Calculated properties

| Formula | Space group | Case | Theory | Remark | E_form [eV] |
|---|---|---|---|---|---|
| As1 Ga7 In1 N7 | Pm | neutral N monovacancy (site 6 of 7), 32-atom supercell, referenced to the pure elements | r²SCAN+SOC | doubtful: it includes the strain energy of another functional's geometry | 0.08 |
| CuZnBi | F-43m | neutral Zn-on-Bi antisite, 24-atom cell, from the pure elements | LDA | doubtful: it includes the strain energy of another functional's geometry | 0.44 |
| ordered CaMg0.5Zn1.5 | R-3m | neutral Ca interstitial, 24-atom supercell, referenced to the pure elements | HSE | doubtful: it includes the strain energy of another functional's geometry | 2.56 |
| Ca4LaSe5 | I4/mmm | neutral Se vacancy (next to 2 Ca and 4 La), 30-atom cell, from the pure elements | HSE | doubtful: it includes the strain energy of another functional's geometry | 5.04 |
| Au4 Mg2 Ni1 | I4/mmm | neutral Ni monovacancy, 28-atom supercell, referenced to the pure elements | PET-OMat-S (machine-learned potential) | - | 0.93 |
| Pt8Au | I4/mmm | neutral Pt vacancy (next to 1 Au and 11 Pt), 27-atom cell, Pt-rich | r²SCAN | - | 0.78 |
| Fe1 Pd6 W1 | P4/mmm | neutral W monovacancy, 32-atom supercell, referenced to the pure elements | HSE | doubtful: it includes the strain energy of another functional's geometry | -1.10 |
| BaRhIrSn2 | P4/nmm | neutral Sn-on-Rh antisite, 30-atom cell, from the pure elements | r²SCAN | - | 1.12 |